DFT-PBEsol run on Nb₃AsP₂ (space group Cm), Cm ordering, 42% unlike pairs (remark: doubtful: it includes the strain energy of another functional's geometry) finished: E_rel (reference: Cm ordering, 25% unlike pairs) = 4.148 meV per atom